First-principles data

Q: What does PBEsol give for TiNb2RuN4 [P-3m1]?
A: The elastic stiffness c33 is 717.0 GPa, the elastic stiffness c44 is 173.8 GPa, the Poisson's ratio (Hill) is 0.274, the longitudinal sound velocity vl (polycrystalline) is 8.270 km/s, the transverse elastic wave velocity in the polycrystal is 4.612 km/s and the elastic Debye temperature θD is 706.3 K.

Task: estimate the r2SCAN result for SrSnF6 [R-3].
Answer: elastic stiffness c33 18.91 GPa, elastic stiffness c44 9.58 GPa, Poisson's ratio (Hill) -0.175, longitudinal sound velocity vl (polycrystalline) 1.953 km/s, transverse elastic wave velocity in the polycrystal 1.480 km/s and elastic Debye temperature θD 173.0 K

Q: What does PBEsol give for Rb2LiAlH6 [P-3m1]?
A: The elastic stiffness c33 is 72.16 GPa, the elastic stiffness c44 is 7.40 GPa, the Poisson's ratio (Hill) is 0.223, the longitudinal sound velocity vl (polycrystalline) is 3.901 km/s, the transverse elastic wave velocity in the polycrystal is 2.329 km/s and the elastic Debye temperature θD is 317.7 K.

Task: estimate the PBEsol result for Ag2CdO4 [I4_1/a].
Answer: elastic stiffness c33 203.9 GPa, elastic stiffness c44 43.67 GPa, Poisson's ratio (Hill) 0.338, longitudinal sound velocity vl (polycrystalline) 4.831 km/s, transverse elastic wave velocity in the polycrystal 2.390 km/s and elastic Debye temperature θD 346.6 K